{"formula": "gaseous MoCpH⁻", "case": "sextet, anion of: (cyclopentadienyl)hydridomolybdenum", "xc": "ωB97X-D3(BJ)", "shortest Mo–C bond length (central atom to ligand) [Å]": 2.490, "maximum Mo–C distance (central atom to ligand) [Å]": 2.569, "distance from the molybdenum centre to a ligand hydrogen atom [Å]": 1.801, "cyclopentadienyl–molybdenum–hydrogen angle [deg]": 136}
{"formula": "gaseous Mo(C4H6)(CO)", "case": "name: (butadiene)(carbonyl)molybdenum", "xc": "ωB97X-D3(BJ)", "shortest Mo–C bond length (central atom to ligand) [Å]": 1.897, "maximum Mo–C distance (central atom to ligand) [Å]": 2.186, "C-Mo-C4H6 angle [degrees]": 102}
{"formula": "gaseous Mo(CO)5(OH2)⁺", "case": "doublet, cation of: aquapentacarbonylmolybdenum", "xc": "ωB97X-D3(BJ)", "shortest Mo–C bond length (central atom to ligand) [Å]": 2.051, "maximum Mo–C distance (central atom to ligand) [Å]": 2.103, "distance from the molybdenum centre to a ligand oxygen atom [Å]": 2.227, "minimum C-Mo-C angle [deg]": 85, "maximum C-Mo-C angle [deg]": 179, "minimum bond angle θ(C–Mo–O) [deg]": 91}
{"formula": "gaseous Mo(EtCp)(CO)(NO)", "case": "name: carbonyl(ethylcyclopentadienyl)(nitrosyl)molybdenum", "xc": "ωB97X-D3(BJ)", "shortest Mo–C bond length (central atom to ligand) [Å]": 1.967, "maximum Mo–C distance (central atom to ligand) [Å]": 2.391, "Mo–N interatomic distance [Å]": 1.774, "C-Mo-EtCp angle [degrees]": 119, "C–Mo–N angle [deg]": 92, "EtCp-Mo-N angle [degrees]": 124}
{"formula": "gaseous Mo(MeCp)(CO)2(NO)⁻", "case": "doublet, anion of: dicarbonyl(methylcyclopentadienyl)(nitrosyl)molybdenum", "xc": "ωB97X-D3(BJ)", "shortest Mo–C bond length (central atom to ligand) [Å]": 1.932, "maximum Mo–C distance (central atom to ligand) [Å]": 2.417, "Mo–N interatomic distance [Å]": 1.893, "θ(C–Mo–C) [deg]": 80, "smallest C-Mo-MeCp angle [degrees]": 125, "largest C-Mo-MeCp angle [degrees]": 127}
{"formula": "gaseous MoCp2Br⁺", "case": "singlet, cation of: bromobis(cyclopentadienyl)molybdenum", "xc": "ωB97X-D3(BJ)", "remark": "a ground state's spin is unsure", "shortest Mo–C bond length (central atom to ligand) [Å]": 2.260, "maximum Mo–C distance (central atom to ligand) [Å]": 2.335, "Mo–Br interatomic distance [Å]": 2.417, "Br–Mo–Cg angle (Cg = Cp ring centroid) [deg]": 110, "∠Cp–Mo–Cp [deg]": 140}
{"formula": "gaseous Mo(EtCp)⁺", "case": "triplet, rearranged, cation of: (ethylcyclopentadienyl)molybdenum", "xc": "ωB97X-D3(BJ)", "shortest Mo–C interatomic distance [Å]": 2.091}
{"formula": "Mo(110) under a methylated silica monolayer that faces it with 4 methyl groups per Si8O12 cell", "case": "as a model for low-κ dielectrics", "xc": "r2SCAN+rVV10", "remark": "an idealized interface", "d_min(Mo-C) [Å]": 3.14, "d_min(Mo-H) [Å]": 2.54, "d_min(Mo-O) [Å]": 5.04, "d_min(Mo-Si) [Å]": 4.89, "work function including the monolayer's own dipole [eV]": 3.75, "Bader charge of the monolayer per cell [e]": -0.16}
{"formula": "gaseous Mo(CO)5(PH3)⁻", "case": "doublet, anion of: pentacarbonyl(phosphine)molybdenum", "xc": "ωB97X-D3(BJ)", "remark": "the ion is at best metastable", "shortest Mo–C bond length (central atom to ligand) [Å]": 1.961, "maximum Mo–C distance (central atom to ligand) [Å]": 2.038, "Mo–P interatomic distance [Å]": 2.634, "minimum C-Mo-C angle [deg]": 90, "maximum C-Mo-C angle [deg]": 178, "minimum bond angle θ(C–Mo–P) [deg]": 89}
{"formula": "gaseous MoEtCl4⁺", "case": "triplet, rearranged, cation of: tetrachloro(ethyl)molybdenum", "xc": "ωB97X-D3(BJ)", "shortest Mo–C interatomic distance [Å]": 3.446, "shortest Mo–Cl interatomic distance [Å]": 2.188}
{"formula": "gaseous MoEt5", "xc": "PBE0-D3(BJ)", "shortest Mo-C bond in the coordination sphere of the central atom [Å]": 2.123, "longest Mo-C bond length, centre to ligand [Å]": 2.154, "IAO partial charge of the central Mo atom [e]": 1.12, "Bader partial charge on the Mo centre [e]": 1.63}
{"formula": "gaseous Mo(PhEt)2", "case": "name: bis(ethylbenzene)molybdenum", "xc": "ωB97X-D3(BJ)", "shortest Mo–C bond length (central atom to ligand) [Å]": 2.257, "maximum Mo–C distance (central atom to ligand) [Å]": 2.264, "PhEt-Mo-PhEt angle [degrees]": 180}